DFT results

formula, symmetry, case, measured, functional, result
FePtPd3Ir3, Pmm2, spins parallel, -, PBEsol+SOC, density of electronic states g(E) within roughly 0.4 eV on either side of the Fermi level 1.152 states/eV per atom; maximum spin magnetic moment on a single atom 2.844 μB; magnitude of the largest atomic orbital magnetic moment 0.110 μB
Mg₃AsCl₃, No. 6, -, -, PBEsol, heat of formation -1.31 eV atom⁻¹
In₂CuAg₃, No. 38, -, -, SevenNet-l3i5 (machine-learned potential), heat of formation -0.01 eV atom⁻¹
Ta₂Sr₂O₇, No. 12, in the Sr₂Bi₂O₇ lattice, unstrained Ta2Sr2O7 (Cmcm): band gap = 4.6 eV (powder), HSE06, calculated lowest direct bandgap 5.766 eV